Calculated properties

According to optB88-vdW//rev-vdW-DF2, the reaction HCOOH* → COOH* + H* on Rh(111) precovered with 3.0 CH2CHCH2 per nm² (1.01 nm² cell) (remark: the same calculation in rev-vdW-DF2 missed its lab check on clean surfaces' barriers; the clean surface's value is doubtful) has an energy of the transition state less that on the clean surface, both relative to the gas of 0.00 eV.
At the RPBE//rev-vdW-DF2 level, the surface reaction CH2CHC_ads → CHCHC_ads + H_ads on single-crystal Mo(321) shows an activation barrier from the adsorbed reactant of 0.62 eV.